DFT results

formula; system; theory; remark; result
low-density amorphous InGaZnO₄ (4.75 g/cm³); "Ga atom (bonded to 4 O; 3.87 Å from the defect) at an O vacancy (charge 0; the missing O was bonded to 1 Ga and 2 Zn; nearest metals Ga at 1.5 Å, Zn at 1.7 Å, Zn at 2.8 Å, In at 3.1 Å and Ga at 3.6 Å)"; DFT-r2SCAN; "such values missed their lab check; a learned potential made the glass"; "⁷¹Ga NMR quadrupolar coupling parameter C_Q -9.2 MHz; η (EFG) 0.66"
amorphous form of Ga₂O₃; "Ga atom (bonded to 4 O; to 5 O without the defect; 2.30 Å from the defect) at an O vacancy (charge 0; the missing O was bonded to 3 Ga; nearest metals Ga at 1.4 Å, Ga at 1.5 Å, Ga at 2.3 Å, Ga at 3.2 Å and Ga at 3.6 Å)"; LAK on r2SCAN geometries; "such values missed their lab check; a learned potential made the glass"; ⁷¹Ga NMR quadrupolar coupling parameter C_Q -25.4 MHz